Calculated properties

Compound & Case & Functional & Remark & Adsorption energy for molecular (undissociated) adsorption, negative if favorable [eV] \\
\hline
bare (110) face of molybdenum & HfCl4 adsorbed on a full inhibitor layer of (dimethylamino)trimethylsilane (bound by SiMe3(NMe2) → SiC5H14N* + ½ H2; 2.0 per nm²), less one molecule per cell,, lateral cell area: 1.54 nm² & optB88-vdW//r2SCAN+rVV10 & not checked against measurements & -3.12 \\
AlN(0001), with NH2 on three in four of the top Al atoms and NH3 on the rest & tricarbonyl(cycloheptatriene)molybdenum adsorbed, 1.00 nm² cell & r2SCAN+rVV10 & not checked against measurements; the polar slab has an unscreened field & -0.72 \\
β-Si3N4(0001) with 6.0 OH and 6.0 NH per nm² & tetrakis(tert-butoxo)hafnium adsorbed, 1.50 nm² cell & ωB97M-V//r2SCAN+rVV10 & not checked against measurements; the slab has a lower form & -1.19 \\
a-Al$_2$O$_3$ with a surface OH coverage of 7.2 per nm² & trimethylaluminium adsorbed on a full inhibitor layer of acetic acid (bound by AcOH + OH* → C2H3O2* + H2O; 5.4 per nm²), less one molecule per cell,, lateral cell area: 1.11 nm² & HSE06-D3(BJ)//r2SCAN+rVV10 & not checked against measurements; one patch of a glass that a learned potential made; the reference layer relaxed to a lower form; the slab has a lower form & -1.47 \\
a-SiO$_2$ with a surface OH coverage of 4.1 per nm² & bis(tert-butylimido)bis(dimethylamido)molybdenum adsorbed on a full inhibitor layer of trimethoxy(propyl)silane (bound by Si(nPr)(OMe)3 + H* → SiC5H13O2* + CH4O; 2.8 per nm²), lateral cell area: 1.45 nm² & ωB97M-V//r2SCAN+rVV10 & not checked against measurements; one patch of a glass that a learned potential made; the slab has a lower form & -0.96 \\
a-HfO$_2$ with a surface OH coverage of 6.7 per nm² & HfCl4 adsorbed, lateral cell area: 1.19 nm² & ωB97M-V//r2SCAN+rVV10 & not checked against measurements; one patch of a glass that a learned potential made & -3.01 \\
bare Co(0001) & MoO2Cl2 adsorbed on a full inhibitor layer of acetic acid (bound by AcOH → C2H3O2* + ½ H2; 6.8 per nm²), less one molecule per cell,, 1.47 nm² cell & optB88-vdW//r2SCAN+rVV10 & not checked against measurements; the inhibitors move aside, over an unknown barrier & -1.38 \\
bare (110) face of tungsten & MoCl5 adsorbed on a full inhibitor layer of (dimethylamino)trimethylsilane (bound by SiMe3(NMe2) → SiC5H14N* + ½ H2; 2.0 per nm²), less one molecule per cell,, lateral cell area: 1.48 nm² & optB88-vdW//r2SCAN+rVV10 & not checked against measurements & -6.77 \\
amorphous WO$_3$ with 4.1 × 10¹⁴ OH/cm² (model of W native oxide) & methoxo(methyl)bis(methylcyclopentadienyl)hafnium adsorbed, lateral cell area: 1.46 nm² & HSE06-D3(BJ)//r2SCAN+rVV10 & not checked against measurements; one patch of a glass that a learned potential made & -1.48 \\
bare TiN(100) surface & MoF6 adsorbed on a full inhibitor layer of butanethiol (bound by BuSH → C4H9S* + ½ H2; 5.6 per nm²), less one molecule per cell,, lateral cell area: 1.78 nm² & optB88-vdW//r2SCAN+rVV10 & not checked against measurements; it binds more strongly between the inhibitors; the adsorbed precursor is ionized, so this holds only at about one per cell; the reference layer relaxed to a lower form & -1.12 \\
bare Ru(0001) & RuO4 adsorbed on a full inhibitor layer of butanal (bound by butanal → C4H7O* + ½ H2; 3.8 per nm²), less one molecule per cell,, 1.57 nm² cell & r2SCAN+rVV10 & not checked against measurements & -4.34 \\
bare Cu(111) & trichloro(cyclopentadienyl)hafnium adsorbed on a full inhibitor layer of butanethiol (bound by BuSH → C4H9S* + ½ H2; 6.1 per nm²), less one molecule per cell,, 1.48 nm² cell & optB88-vdW//r2SCAN+rVV10 & not checked against measurements & -0.77 \\